{"formula": "Ti3InC2", "sg": "P63/mmc", "xc": "r²SCAN", "crystallographic density D_x [g/cc]": 5.84, "energy relative to competing phases [meV atom⁻¹]": -16, "E_coh per atom [eV atom⁻¹]": 6.17, "DOS at the Fermi level [per eV per atom]": 0.27}
{"formula": "monoclinic NiGeO3", "sg": "C2/c, No. 15", "case": "temperature: 300", "xc": "Boltzmann equation in the hybrid HSE06", "remark": "without scattering by spins", "orientationally averaged κ_ph at T = 300 K from the BTE with HSE06 force constants [W m⁻¹ K⁻¹]": 11.20, "LTC in the most thermally resistive direction at 300 K from the phonon Boltzmann equation at the HSE06 level [W m⁻¹ K⁻¹]": 8.26, "κ_L anisotropy (max/min) at 300 K from the HSE06 phonon BTE": 1.95}
{"formula": "triclinic PbLaSn2SiP3S12", "sg": "P1, No. 1", "xc": "HSE", "calculated direct band gap [eV]": 2.69, "calculated E_gap with SO coupling [eV]": 2.49}
{"formula": "Mg6HfN2", "sg": "P-3m1", "case": "(0001) surface", "xc": "r²SCAN", "γ_surf [J/m2]": 0.60}
{"formula": "monoclinic B4O5N3H7", "sg": "P2_1, No. 4", "xc": "the Bethe-Salpeter equation (on r²SCAN's bands)", "BSE binding energy of the lowest singlet exciton [eV]": 1.672, "energy of the lowest singlet exciton relative to the lowest triplet [meV]": 368.1, "oscillator strength f of the lowest-energy bright exciton, maximized over light polarization [per nm³]": 22.7, "total oscillator strength of the lowest bright exciton [per nm³]": 7.58, "splitting between the lowest singlet and the first non-dark singlet [meV]": 0.000, "first bright exciton energy above S_1 [meV]": 0.000}
{"formula": "tetragonal BaPd5Sb4", "sg": "I-4, No. 82", "case": "(310)-oriented surface", "xc": "GGA-PBEsol", "WF [eV]": 4.09}
{"formula": "tetragonal MgGa2GeSb4", "sg": "I-42m, No. 121", "xc": "HSE", "calculated direct band gap [eV]": 0.76}
{"formula": "tetragonal CrMnSi4", "sg": "P4/mmm, No. 123", "xc": "r²SCAN+DMFT at 600 K with a fixed double counting", "relative change in ρ at one-tenth of the assumed scattering rate [%]": 72}
{"formula": "orthorhombic La2(SeO3)3 (lanthanum selenite)", "sg": "Pnma, No. 62", "xc": "r²SCAN", "shear modulus [GPa]": 27, "Young's modulus E [GPa]": 70}
{"formula": "AlB2-type TaB2", "sg": "P6/mmm", "case": "spin-orbit: if heavy", "xc": "the bands' velocities (r²SCAN, with PBEsol's spin-orbit correction)", "r2SCAN plasma energy including any spin-orbit correction [eV]": 9.09}
{"formula": "rhombohedral AgBiS2 (silver bismuth disulfide)", "sg": "R-3m, No. 166", "case": "wavelength: 248", "xc": "HSE", "HSE06 refractive index at 248 nm": 1.51, "birefringence at 248 nm from the HSE06 band structure": 0.183}
{"formula": "trigonal Ge6W8Mo3As6Te5Se2S15", "sg": "P3, No. 143", "xc": "HSE", "calculated band gap [eV]": 0.80}
{"formula": "cubic Ba4Zn10SiP12", "sg": "I-43m, No. 217", "xc": "a learned potential, on a structure that the potential relaxed and DFT didn't", "V_MLIP (MLIP-relaxed geometry, not DFT-relaxed) [A^3/atom]": 19.96, "MLFF formation energy E_form of the MLFF-optimised structure without DFT re-optimisation [eV atom⁻¹]": -0.580, "ΔE_MLIP vs. competing phases (MLIP-relaxed, not DFT-relaxed) [meV atom⁻¹]": 120}
{"formula": "Be2Si", "sg": "Fm-3m", "case": "(110) surface", "xc": "r²SCAN", "γ_surf [J/m2]": 0.91}
{"formula": "Cd3ZnS4", "sg": "I-42m", "xc": "r²SCAN, averaged at 300 K, over all directions", "average hole effective mass [m_0]": 0.87}
{"formula": "KMnTe2", "sg": "I-4m2", "xc": "r²SCAN", "crystallographic density D_x [g/cc]": 4.31, "energy relative to competing phases [meV atom⁻¹]": 127, "E_coh per atom [eV atom⁻¹]": 2.90, "DOS at the Fermi level [per eV per atom]": 0.38}
{"formula": "TiNbO3", "sg": "R-3", "xc": "r²SCAN", "E_form [eV atom⁻¹]": -2.79}
{"formula": "orthorhombic Li2SrSiTe2Se2", "sg": "Fmm2, No. 42", "xc": "HSE", "calculated direct band gap [eV]": 2.00}
{"formula": "tetragonal CsZnAlAs2", "sg": "I-4m2, No. 119", "xc": "HSE", "calculated direct band gap [eV]": 1.23}
{"formula": "trigonal Ti9O2N4", "sg": "P-3c1, No. 165", "xc": "r²SCAN, for the best-conducting or the mean polarisation", "remark": "above a zero of ε1 at 0.59 eV that is too damped to count", "ħω_p of the lowest plasmon (most conductive polarisation or polarisation average) [eV]": 13.74}
{"formula": "hexagonal LiMgNb3O6", "sg": "P6_322, No. 182", "xc": "r²SCAN", "E_form [eV atom⁻¹]": -2.70}
{"formula": "monoclinic CuGaAlF7", "sg": "Cc, No. 9", "xc": "r²SCAN+D4", "crystallographic density D_x [g/cc]": 4.07, "energy relative to competing phases [meV atom⁻¹]": 83}
{"formula": "tetragonal Ag2MgSiTe4", "sg": "I-4, No. 82", "case": "temperature: 300, mass of: Si, mass: 118.7", "xc": "Boltzmann equation in r²SCAN+rVV10, with Si's mass set to 118.7", "κ_l,avg (300 K, BTE, r2SCAN, mass of one element modified) [W m⁻¹ K⁻¹]": 0.88, "r2SCAN Boltzmann-transport lattice thermal conductivity κ_l along the best-conducting direction at 300 K after mass substitution on one element [W m⁻¹ K⁻¹]": 0.88, "lattice thermal conductivity along the least conductive direction at 300 K (BTE, r2SCAN, one element's atomic mass modified) [W m⁻¹ K⁻¹]": 0.88, "ratio of κ_ph along the most conductive direction to that along the least conductive at 300 K with one element assigned a different mass (Boltzmann transport, r²SCAN meta-GGA)": 1.00, "κ_lat (avg., isotopically pure, 300 K, r2SCAN-BTE, mass of one element modified) [W m⁻¹ K⁻¹]": 0.88, "mean relative phonon linewidth at 300 K (BTE, r2SCAN, one element's mass changed) [%]": 4.24}
{"formula": "ScHf2Ir2PtBiSb2", "sg": "Imm2", "xc": "r²SCAN", "magnetization M [μB/atom]": 0.00}